Computed values

Crystal, Symmetry, System, Method, Result, observed
Sc₄GeSe₃, No. 65, -, r2SCAN, density 4.904 g/cm³; mean distance to the nearest neighbour 2.703 Å, -
Mn₂Ti₃AlS₈, No. 166, -, r2SCAN, density 3.327 g/cm³; mean distance to the nearest neighbour 2.399 Å; lattice constant a 7.187 Å; lattice constant c 17.97 Å; mean distance from the Ti site to its 6 nearest neighbours 2.486 Å, -
PtN2, Pa-3, +1.6% biaxial strain in the (001) plane, HSE06, density 13.17 g/cm³; mean distance to the nearest neighbour 1.634 Å; shortest distance from Pt to its first shell of neighbours 2.066 Å; longest distance from Pt to its first shell of neighbours 2.098 Å; strain normal to the (001) plane -0.358 %, -
Cu₃S₂Se, No. 160, -, r2SCAN, density 5.088 g/cm³; mean distance to the nearest neighbour 2.247 Å; lattice constant a 3.657 Å; lattice constant c 28.21 Å; mean distance from the Cu site to its 4 nearest neighbours 2.281 Å, -
Mg₃OSe₂, No. 71, -, r2SCAN, density 4.116 g/cm³; mean distance to the nearest neighbour 2.408 Å; lattice constant a 3.495 Å; lattice constant b 5.185 Å; lattice constant c 10.99 Å; mean distance from the O site to its 6 nearest neighbours 2.366 Å, -
Sr₂BiAsO₂Te₃, No. 8, -, HSE06, density 5.905 g/cm³; mean distance to the nearest neighbour 2.413 Å; lattice constant a 14.25 Å; lattice constant b 4.189 Å; lattice constant c 9.749 Å; β of the conventional cell 122.4 °, -
MgZn₃STe₃, No. 160, -, r2SCAN, density 4.812 g/cm³; mean distance to the nearest neighbour 2.550 Å; lattice constant a 4.253 Å; lattice constant c 41.99 Å; mean distance from the Zn site to its 4 nearest neighbours 2.579 Å, -
K₂SnHfSe₄, No. 65, "P2/m-ordered, unlike-pair fraction 62%", r2SCAN, density 4.985 g/cm³; mean distance to the nearest neighbour 2.808 Å, -
Cd₃GeO₄, No. 1, -, r2SCAN, density 5.932 g/cm³; mean distance to the nearest neighbour 1.931 Å; lattice constant a 5.201 Å; lattice constant c 5.774 Å, -
PbSn₄Te₅, No. 12, -, r2SCAN, density 6.671 g/cm³; mean distance to the nearest neighbour 3.183 Å; lattice constant a 15.03 Å; lattice constant b 4.528 Å; lattice constant c 11.10 Å; β of the conventional cell 119.5 °, -
GdScGa, No. 139, -, PBEsol, density 6.400 g/cm³; mean distance to the nearest neighbour 2.942 Å; lattice constant a 4.282 Å; lattice constant c 15.39 Å; mean distance from the Ga site to its 9 nearest neighbours 3.011 Å, -
CdMoIr₂, No. 123, -, r2SCAN, density 15.73 g/cm³; mean distance to the nearest neighbour 2.723 Å; lattice constant a 2.842 Å; lattice constant c 7.746 Å; mean distance from the Cd site to its 12 nearest neighbours 2.882 Å, -
LuZrSi2, Amm2, -, r2SCAN, density 7.189 g/cm³; mean distance to the nearest neighbour 2.627 Å; lattice constant a 3.770 Å; lattice constant b 3.915 Å; lattice constant c 10.09 Å; mean distance from the Zr site to its 7 nearest neighbours 2.838 Å, -
BiNbO₄, No. 63, -, r2SCAN, density 5.777 g/cm³; mean distance to the nearest neighbour 1.925 Å; lattice constant a 6.240 Å; lattice constant b 9.134 Å; lattice constant c 7.380 Å; mean distance from the Nb site to its 4 nearest neighbours 1.856 Å, BiNbO4 (phase not stated): density 7.297 g/cm³ (from XRD lattice parameters)
CoAsS, No. 198, -, r2SCAN, density 6.423 g/cm³; mean distance to the nearest neighbour 2.286 Å; lattice constant a 5.557 Å; shortest distance from Co to another atom 2.284 Å, "density 6330 kg/m³ (cobaltite), a = 5.56 Å (F0_1 (cobaltite/ullmannite group, listed as F1))"
TaGe₂, No. 62, -, r2SCAN, density 10.73 g/cm³; mean distance to the nearest neighbour 2.628 Å; lattice constant a 6.490 Å; lattice constant b 3.480 Å; lattice constant c 8.944 Å; mean distance from the Ta site to its 9 nearest neighbours 2.747 Å, "TaGe2 (CrSi2 type, P6222): density 11.392 g/cm³ (X-ray density)"
Sc₄AgZn₂Al, No. 12, C2/m atomic arrangement, r2SCAN, density 4.821 g/cm³; mean distance to the nearest neighbour 2.897 Å; lattice constant a 8.262 Å; lattice constant b 14.31 Å; lattice constant c 8.260 Å; β of the conventional cell 109.5 °, -
B2 CoFe, No. 221, -, PBEsol, density 8.581 g/cm³; mean distance to the nearest neighbour 2.434 Å; lattice constant a 2.811 Å; mean distance from the Fe site to its 8 nearest neighbours 2.434 Å, "density 8.2 g/cm³ (wairauite), a = 2.85 Å (B2, 298 K)"
WSe2, Pa-3, at 8 GPa, r2SCAN+rVV10, density 10.09 g/cm³; mean distance to the nearest neighbour 2.501 Å; shortest distance from W to another atom 2.501 Å, WSe2 (P63/mmc) at ambient pressure: density 9.2 g/cm³
LiYbAg₂P₂, No. 164, -, r2SCAN, density 7.263 g/cm³; mean distance to the nearest neighbour 2.619 Å; lattice constant a 4.227 Å; lattice constant c 6.763 Å; mean distance from the Ag site to its 7 nearest neighbours 2.648 Å, -
GeC₂N₄, No. 224, -, HSE06, density 1.582 g/cm³; mean distance to the nearest neighbour 1.280 Å; lattice constant a 6.844 Å, -
Zn3CdGe4As6Sb2, P1, -, r2SCAN, density 5.436 g/cm³; mean distance to the nearest neighbour 2.482 Å; lattice constant a 7.062 Å; lattice constant b 7.099 Å; lattice constant c 8.291 Å; mean distance from the Ge site to its 4 nearest neighbours 2.502 Å, -
Nb₂C₃, No. 63, -, r2SCAN, density 7.235 g/cm³; mean distance to the nearest neighbour 1.873 Å; lattice constant a 2.910 Å; lattice constant b 17.95 Å; lattice constant c 3.899 Å; mean distance from the C site to its first shell of neighbours 2.009 Å, -
TiO₂, No. 36, -, PBEsol, density 1.839 g/cm³; mean distance to the nearest neighbour 1.802 Å; lattice constant a 5.890 Å; lattice constant b 10.20 Å; lattice constant c 9.604 Å; mean distance from the Ti site to its 4 nearest neighbours 1.802 Å, TiO2 (tetragonal): density 4.27 g/cm³